| Compound | Space group | Case | Functional | Remark | Result |
|---|---|---|---|---|---|
| Mg1 N1 O1 Sc1 | Pbcm, #57 | - | TASK | - | calculated minimum direct band gap 2.392 eV |
| Mn2 Ti7 | C2/m, #12 | - | SCAN | doubtful: it includes the strain energy of another functional's geometry | ΔHf -0.11 eV/atom |
| As1 Co1 Pt1 | P4/nmm, #129 | - | hybrid DFT (HSE06) | doubtful: it includes the strain energy of another functional's geometry | ΔHf -0.10 eV/atom |
| VCu3 | P63/mmc | - | OFR2 | not the ground state | atomic volume 12.1 Å3/atom |
| In1 O3 Sn1 | P3̄1m, #162 | biaxially strained by -0.8% in the (0001) plane | hybrid DFT (HSE06) | - | calculated energy gap 2.27 eV |
| Au2AlBSe4 | I-4 | - | r²SCAN+D3(BJ) | - | conduction-band effective mass 0.10 mₑ |
| Ba1 Cu2 O8 Sr1 | P1, #1 | - | DFT (r2SCAN) | - | cell length a 4.601 Å; length of lattice vector b 5.908 Å; unit cell dimension c 6.237 Å; mass per unit volume 4.828 g/cm3; mean nearest-neighbor separation 1.760 Å |
| Co3 Ni1 Pt1 | R3m, #160 | [010] axis strained uniaxially by -0.75% | DFT (PBEsol) | - | N(E) within ~0.2 eV of EF 1.126 states/eV per atom; degree of spin polarisation around EF -71.48 %; largest on-site spin moment 1.799 μ_B; strain energy Es 0.748 meV atom⁻¹; stress along the uniaxial loading direction (positive for tension) -2.668 GPa |